When the splitting in aqueous solution, by the F⁻ anion with the NH<sub>4</sub>⁺ cation, of the Si–N bond in the SiF<sub>3</sub>-NHSiH<sub>3</sub> cluster used to model silicon nitride (explicit solvation by 3 extra waters, 1 molar etchant in preassociated form, associative channel) is calculated with ωB97M-V/C-PCM//B3LYP-D4 (remark: this method missed its lab check), the ΔG(separated reactants → reactant complex) at 25 °C is 22.7 kJ/mol, the Gibbs free energy of the first transition state (Si-F bond formation) relative to the separated reactants at 25 °C is 23.9 kJ/mol, the free energy of intermediate 1 (adduct) at 25 °C with respect to the separated reactants is -30.3 kJ/mol, the Gibbs free energy of the second intermediate (adduct) relative to the separated reactants at 25 °C is 3.6 kJ/mol, the Gibbs free energy change at 25 °C from the isolated reactants to the third transition state (transfer of hydrogen) is 5.2 kJ/mol and the Int3 adduct free energy vs. free reactants (25 °C) is -29.6 kJ/mol.
We ran ωB97M-V/SMD//B3LYP-D4 on the aqueous oxidation of the Si-Si bond of Si(SiH3)(CH3)(OH)-SiH3 (a cluster model of silicon with carbon) by H2O2 (multistep oxidation in 1 M etchant with 3 extra explicit solvent waters) (remark: this method missed its lab check) and found that its ΔG(separated reactants → reactant complex) at 25 °C is 25.2 kJ/mol, its first transition-state Gibbs energy referenced to infinitely separated reactants (silicon–oxygen bond formation and 2 hydrogen transfers, 25 °C) is 104.1 kJ/mol, its Gibbs free energy of the intermediate (adduct) relative to the separated reactants at 25 °C is 99.0 kJ/mol, its G(TS2) − G(separated reactants) at 25 °C (TS2: Si–O formation, Si–Si and O–O cleavage, 2 H transfers) is 119.2 kJ/mol and its ΔG of the product complex vs. separated reactants (25 °C) is -514.9 kJ/mol.
When acid hydrolysis of the Ta–O bond in the Ta<sub>2</sub>O<sub>5</sub> cluster model TaO(OH)<sub>2</sub>-OTaO(OH)<sub>2</sub> by aqueous H<sub>3</sub>O⁺ (no further explicit waters, etchant at 1 mol/L, hydrolysis) is calculated with PBE0-D3(BJ)/SMD//B3LYP-D4 (remark: this method missed its lab check; includes the metal's uptake of water; the metal may hold too few waters; with so few waters the separated reactants lie too high, so the etchant seems too reactive; forms with a further bridge, which can be much lower, were left out), the ΔG(separated reactants → reactant complex) at 25 °C is -65.8 kJ/mol, the free energy barrier to Ta–O bond breaking measured from the isolated reactants at 25 °C is -10.0 kJ/mol and the ΔG of the product complex vs. separated reactants (25 °C) is -24.3 kJ/mol.
When the aqueous cleavage of the Zn-O bond of Zn(OH)(H2O)2-OZn(OH)(H2O)2 (a cluster model of an oxide of In, Ga, Zn or Sn, such as IGZO or ITO) by acetic acid (plus 3 explicit H2O, etchant conc. 1 M, route beginning with attachment of the incoming group to the metal) is calculated with ωB97M-V/SMD//B3LYP-D4 (remark: this method missed its lab check; includes the metal's uptake of water; the metal may hold too few waters; forms with a further bridge, which can be much lower, were left out), the ΔG(separated reactants → reactant complex) at 25 °C is -26.2 kJ/mol, the Gibbs free energy of the first transition state (Zn-O bond formation) relative to the separated reactants at 25 °C is -22.9 kJ/mol, the Gibbs free energy of the intermediate (bond intact, new non-water ligand on the metal) relative to the separated reactants at 25 °C is -40.9 kJ/mol, the relative free energy of TS2 at 25 °C (Zn-O cleavage, separated reactants taken as zero) is -10.8 kJ/mol and the ΔG of the product complex vs. separated reactants (25 °C) is -30.3 kJ/mol.
When the aqueous cleavage of the Si-O bond of Si(OH)-O at a bridgehead of the cage Si(OSiH2O)3SiH (a cluster model of SiO2) by acid hydrolysis with H3O⁺ (3 further explicit waters, etchant at 1 mol/L, associative path) is calculated with r2SCAN-D4/SMD//B3LYP-D4 (remark: this method missed its lab check; probably too high, as the hydronium must stay beside the bond), the ΔG(separated reactants → reactant complex) at 25 °C is 37.4 kJ/mol, the relative Gibbs energy of TS1 (Si-O bond forming and H transfer, 25 °C, separated reactants taken as zero) is 83.6 kJ/mol, the free energy of intermediate 1 (adduct) at 25 °C with respect to the separated reactants is 79.4 kJ/mol, the free energy of the hydrogen-transfer transition state TS2 with respect to the isolated reactants at 25 °C is 85.7 kJ/mol, the Gibbs free energy of the second intermediate (adduct) relative to the separated reactants at 25 °C is 83.2 kJ/mol and the Gibbs energy of the third activated complex (breaking of the Si-O bond and transfer of H) minus that of the separated reactants at 25 °C is 88.0 kJ/mol.
We ran PBE0-D3(BJ)/SMD//B3LYP-D4 on Ge–Si bond cleavage in GeF<sub>3</sub>-SiH<sub>3</sub> (a cluster model of SiGe) by HF<sub>2</sub>⁻ in aqueous solution (3 additional explicit water molecules, 1 M etchant, associative mechanism) (remark: this method missed its lab check) and found that its ΔG(separated reactants → reactant complex) at 25 °C is 31.1 kJ/mol, its free energy of intermediate 1 (adduct) at 25 °C with respect to the separated reactants is -3.9 kJ/mol, its ΔG(separated reactants → TS2) for Ge–F bond formation with transfer of H at 25 °C is 10.4 kJ/mol, its Gibbs free energy of the second intermediate (adduct) relative to the separated reactants at 25 °C is 8.2 kJ/mol, its Gibbs energy of the third activated complex (breaking of the Ge-Si bond and transfer of H) minus that of the separated reactants at 25 °C is 133.1 kJ/mol and its ΔG of the product complex vs. separated reactants (25 °C) is -28.7 kJ/mol.
We ran ωB97M-V/C-PCM//B3LYP-D4 on Ge-H oxidation of the Ge model cluster Ge(GeH<sub>3</sub>)<sub>2</sub>(OH)-H by HO<sub>2</sub>⁻(aq) (3 additional explicit water molecules, 1 M etchant, single-step oxidation) (remark: this method missed its lab check) and found that its ΔG(separated reactants → reactant complex) at 25 °C is 6.0 kJ/mol and its ΔG of the product complex vs. separated reactants (25 °C) is -360.1 kJ/mol.
When the aqueous oxidation of the Ge-Ge bond of Ge(GeH3)2F-GeH3 (a cluster model of germanium) by peracetic acid (3 further explicit waters, etchant at 1 mol/L, one-step oxidation) is calculated with PBE0-D3(BJ)/SMD//B3LYP-D4 (remark: this method missed its lab check), the ΔG(separated reactants → reactant complex) at 25 °C is 22.4 kJ/mol, the Gibbs energy of the transition state relative to the separated reactants (3 Ge-O bonds form, Ge-Ge breaks, O-O breaks and H transfer, 25 °C) is 114.4 kJ/mol and the ΔG of the product complex vs. separated reactants (25 °C) is -338.2 kJ/mol.
When the aqueous Si etch reaction in which HF aided by acetic acid cleaves the Si-Si bond of the model cluster Si(SiH<sub>3</sub>)(OH)<sub>2</sub>-SiH<sub>3</sub> (explicit solvation by 3 extra waters, 1 molar etchant in preassociated form, associative channel) is calculated with LC-ωPBE-D3(BJ)/SMD//B3LYP-D4 (remark: this method missed its lab check), the ΔG(separated reactants → reactant complex) at 25 °C is 14.5 kJ/mol, the Gibbs free energy of the first transition state (Si-F bond formation) relative to the separated reactants at 25 °C is 46.3 kJ/mol, the Gibbs free energy of the intermediate (adduct) relative to the separated reactants at 25 °C is 39.1 kJ/mol, the G(TS2) − G(separated reactants) for Si–Si breaking with 2 H transfers at 25 °C is 82.0 kJ/mol and the ΔG of the product complex vs. separated reactants (25 °C) is -108.6 kJ/mol.
When the reaction of SiH<sub>3</sub>-Cl with F⁻ in water that breaks the Si–Cl bond (3 additional explicit water molecules, 1 M etchant, associative mechanism) is calculated with LC-ωPBE-D3(BJ)/SMD//B3LYP-D4 (remark: this method missed its lab check), the ΔG(separated reactants → reactant complex) at 25 °C is 31.2 kJ/mol, the Gibbs free energy of the intermediate (adduct) relative to the separated reactants at 25 °C is -17.5 kJ/mol and the ΔG of the product complex vs. separated reactants (25 °C) is -25.3 kJ/mol.
We ran ωB97M-V/C-PCM//B3LYP-D4 on the SiH<sub>2</sub>(OH)-Si(OH)<sub>3</sub> + HO<sub>2</sub>⁻ reaction in water (Si–Si bond oxidation, silicon cluster model) (multistep oxidation in 1 M etchant with 3 extra explicit solvent waters) (remark: this method missed its lab check) and found that its ΔG(separated reactants → reactant complex) at 25 °C is -26.0 kJ/mol, its relative Gibbs energy of TS1 (Si-O bond forming and H transfer, 25 °C, separated reactants taken as zero) is -5.3 kJ/mol, its Gibbs free energy of the intermediate (adduct) relative to the separated reactants at 25 °C is -23.8 kJ/mol, its Gibbs free energy of TS2 (Si–O formation, Si–Si and O–O cleavage, H transfer) relative to the separated reactants at 25 °C is 7.1 kJ/mol and its ΔG of the product complex vs. separated reactants (25 °C) is -610.5 kJ/mol.
When the aqueous GeHF<sub>2</sub>-SiH<sub>3</sub> + F⁻ reaction (Ge–Si cleavage, SiGe cluster model) (3 additional explicit water molecules, 1 M etchant, associative mechanism) is calculated with PBE0-D3(BJ)/SMD//B3LYP-D4 (remark: this method missed its lab check), the ΔG(separated reactants → reactant complex) at 25 °C is 38.4 kJ/mol, the free energy of intermediate 1 (adduct) at 25 °C with respect to the separated reactants is 10.9 kJ/mol, the ΔG of TS2 vs. separated reactants (Ge–O formation, 25 °C) is 65.7 kJ/mol, the Gibbs free energy of the second intermediate (adduct) relative to the separated reactants at 25 °C is 64.0 kJ/mol, the Gibbs energy ΔG of the Ge–Si bond-breaking transition state TS3 at 25 °C referenced to infinitely separated reactants is 148.8 kJ/mol and the ΔG(isolated reactants → IM3) at 25 °C (bond broken and new group on the center in IM3) is 129.9 kJ/mol.